Crystal	Symmetry	Case	Functional	Remark	Result
Al4NP2As	No. 8	-	PBEsol	-	v_t (polycrystal) 4.081 km s⁻¹; θ_D from the mean sound velocity 517.5 K
TlAsF6	No. 166	-	PBEsol	without LO-TO splitting	highest phonon wavenumber at q = 0 (without LO–TO splitting) 642 1/cm
MoAl2Ba3O9	No. 164	-	r²SCAN	-	average volume per atom 12 Å³/atom
Li2CdGeBr6	R3	on the lattice of Li2CdSnBr6	PBEsol	-	lowest q = 0 optical phonon frequency ν_opt (minus sign if imaginary) 51.47 1/cm; average electronic part of the relative permittivity 4.840; zero-frequency electronic refractive index (directional average) 2.200; birefringence Δn (n_e − n_o) 0.029
Al2CuNiIr2Ti2	No. 115	-	MS-PBEl	-	electronic density of states near the Fermi level (within about 0.2 eV) 0.703 states/eV per atom
V5ZrN6	No. 164	-	PBEsol	-	electronic density of states near the Fermi level (within about 0.4 eV) 0.751 states/eV per atom; isotropic shear modulus μ (Hill approximation) 159.9 GPa; E_Hill 411.9 GPa; elastic stiffness coefficient c11 516.3 GPa; elastic stiffness coefficient c12 210.5 GPa; elastic stiffness coefficient c13 242.8 GPa
V3PtB4	Pmmm	-	optPBE-vdW	-	average volume per atom 10 Å³/atom
Hg2CdTeSSe	No. 4	-	PBEsol	-	bulk elastic modulus 50 GPa